Computed values

Task: estimate the LAK on r²SCAN geometries result for an O atom (bonded to 2 In and 1 Ga; 2.99 Å from the defect) at interstitial H (charge -1; as H on metal; nearest metals In at 1.7 Å, In at 3.1 Å, In at 3.2 Å, Ga at 3.4 Å and Ga at 3.5 Å) in amorphous multicomponent oxide with In, Ga and Zn cations in a mole ratio of 2:2:1 (remark: such values missed their lab check; a learned potential made the glass; usually not the lowest form at this charge; includes a lasting rearrangement of the glass).
Answer: C_Q(¹⁷O) 5.15 MHz